Computed values

## LiGaH4 [Cc]
hybrid DFT (HSE06) results
computed band gap: 6.49 eV

## TlEuS2 [R-3m]
DFT (r2SCAN) results
enthalpy of formation: -1.43 eV/atom

## Li3BeZn2As3 [P3m1]
DFT (r2SCAN) results
density: 4.38 g/cc
energy relative to competing phases: 34 meV/atom
atomisation energy per atom: 2.81 eV/atom

## CrLiH₂ [P4/nmm, No. 129]
DFT (r2SCAN) results
atomic volume: 8.2 Å³ per atom

## cubic Rb3Sb [Fm-3m]
DFT (r2SCAN) results
computed band gap: 1.04 eV
experiment: band gap 1.0 eV (β)

## CuHf2N3 [Cmc21]
hybrid DFT (HSE06) results
enthalpy of formation: -1.08 eV/atom

## RbClO4 [Pnma]
hybrid DFT (HSE06) results
enthalpy of formation: -0.64 eV/atom
experiment: formation enthalpy -103.87 kcal/mol (298 K)

## Sr₂Si (distrontium silicide) [P2₁/c, No. 14]
DFT (r2SCAN) results
magnetic moment per atom: 0.00 μB per atom

## RuMo₃ [Pm3̄n, No. 223]
DFT (r2SCAN) results
magnetic moment per atom: 0.00 μB per atom

## FeMnLi₂O₄ [P2/m, No. 10]
r²SCAN+U+V results
mean r2SCAN linear-response U: 4.76 eV
r2SCAN linear-response inter-site V averaged over the ligands: 0.77 eV

## quadruple perovskite Fe₄Cu₃LuO₁₂
DFT (PBE) results
density: 6.79 g/cc
energy relative to competing phases: 25 meV/atom
atomisation energy per atom: 4.89 eV/atom
DOS at the Fermi level: 0.50 per eV per atom

## SrSm2BeO5 [C2221]
hybrid DFT (HSE06) results
remark: 4f levels left out
computed min. direct gap: 5.30 eV